a Σ11(113) grain boundary in Rh with C in hole 1 | PET-MAD (a learned potential) | energy of segregation per defect 0.005 eV | boundary energy γ 0.434 J/m^2 | excess volume Vex 0.523 Å
(21-30) grain boundary in ruthenium containing a monovacancy at its compressed site | PET-MAD (a learned potential, grain ang: 18, relaxed ang: 14) | energy of segregation per defect -1.90 eV | boundary energy γ 1.68 J/m^2 | excess volume Vex 0.297 Å